First-principles data

- Bi2AlCrO6 (space group Pc): r2SCAN+U E_form -2.1 eV per atom
- Cs2AgCoCl6 (space group Fm-3m): DFT (r2SCAN) net magnetization 0.0 Bohr magnetons per atom